Crystal, System, Theory, Remark, Surface energy [J/m²]
(010) surface of non-polar orthorhombic (Pbcn) Hf0.5Zr0.5O2, "with water at a chemical potential of -1.0 eV from a free molecule's energy at 0 K, lowest termination found", r2SCAN+rVV10, this method missed its lab check, 1.17